r2SCAN hyperfine tensors gives NV⁻ in diamond, 2.27% ¹³C a nuclear memories per centre of 0.904. r2SCAN+rVV10 predicts that Li5TeI3 (P-3m1) has a density of 3.49 g/cm³, an energy above competing phases of 42 meV/atom and a cohesive energy of 2.92 eV/atom. Quantum ESPRESSO (PBE, charged gate) gives H|Si1Ge2Si1|CH3 at +1.9% strain with 19×10¹² electrons per cm² a Stark shift of the gap of -27 meV, a gate voltage of 2.41 V and a capacitance-equivalent thickness of 1.76 nm. DFT (PBE) gives the L12 lanthanum tristannide(110) surface (Pm-3m, cubic) a surface energy of 0.62 J/m2. r2SCAN+rVV10 gives Ba2ThN2 (P-3m1) a volume of 26.0 Å³/atom. VASP (PBEsol) gives aluminum-doped 4H-SiC with a doping concentration of 10^19 cm⁻³, annealed at 1250 °C after growth at 1600 °C, an anion share of 1 and a hydrogen pressure of 10^−4 bar (remark: hydrogen from H2 or its compound with the anion, whichever gives it the lower chemical potential) a log10 of the holes per cm³ of 18.25, a log10 of the compensating charge per cm³ of 12.99, a log10 of the solubility per cm³ of 20.13 and a supersaturation of -0.770 eV. drift-diffusion with HSE06 capture coefficients and PBE+U band edges corrected to HSE06 gives Sr in 600 nm of Ga19In17N36, doped to 1e17 cm⁻³ an open-circuit voltage of 1.18 V. PySCF (PBE-D3) predicts that (CH3)2PH bound to a mixed Si–Ge dimer on the silicon (100) surface at an applied strain of +2% has a binding energy of the intact molecule of 1.69 eV, a barrier to moving the hydrogen of 0.680 eV, a binding energy of the split molecule of 2.25 eV and an energy released on splitting of 0.559 eV. DFT (r2SCAN) gives the cubic Li2RuGe(331) surface (F-43m, cubic) a surface energy of 1.07 J/m2. r2SCAN+rVV10 gives tetragonal Li2LaGaSe4 (I-42m, tetragonal) a magnetic moment of 0.00 μB/atom. DFT (r2SCAN) gives the orthorhombic Ca2Ir2Ge(001) surface (Immm, orthorhombic) a work function of 2.04 eV. r2SCAN+rVV10 gives orthorhombic gadolinium oxybromide (Pmmn, orthorhombic) a formation energy of -3.09 eV/atom.